First-principles data

Formula  Space group  Theory  Calculated band gap [eV]  measured
wurtzite CdS  P63mc  HSE06 hybrid DFT  2.2  band gap 2.5 eV (wurtzite, bulk)
In₃CdGeN₅  P2₁  HSE06 hybrid DFT  1.1  -
Y2O2(O2)  P3121  B3LYP  6.1  -
Zr₅Si₃O  P6₃/mcm  HSE06 hybrid DFT  0.0  -